First-principles data

WSeTe, nanosheet, biaxial in-plane strain ε = +2.4%
functional: DFT (r2SCAN)
remark: doubtful
electron affinity: 4.42 eV

InSbTe3, nanosheet, uniaxial ε = -1% along the shortest lattice translation
functional: DFT (PBEsol)
remark: doubtful: the cells may differ in a second way, such as a distortion that only some of them made, so their differences needn't come from the stated change
electron affinity: 4.45 eV

BSb, nanosheet
functional: SCAN
electron affinity: 4.17 eV

GeBi2Te4, nanosheet
functional: hybrid DFT (HSE06)
electron affinity: 4.07 eV

Al2SeS, nanosheet, biaxial in-plane strain ε = -1%
functional: DFT (PBE)
electron affinity: 3.93 eV

AlCuTe2, nanosheet, uniaxial strain of +1.5% in the sheet plane, transverse to the shortest primitive vector
functional: optB88-vdW
electron affinity: 3.76 eV

BiSbSe3, nanosheet, biaxial in-plane strain ε = +1.2%
functional: PBE0@PBE
electron affinity: 4.66 eV

CrSBr, nanosheet
functional: PBEsol+U
electron affinity: 5.95 eV